Q: What does PET-OMAD-S (machine-learned potential) give for BaPd2Ge [R-3m]?
A: The elastic stiffness constant C44 is 12.80 GPa, the Poisson's ratio νH in the Hill approximation is 0.350, the longitudinal wave speed cL in a polycrystal is 3.453 km/s, the transverse sound velocity vt of the polycrystalline aggregate is 1.658 km/s and the θD^el is 195.9 K.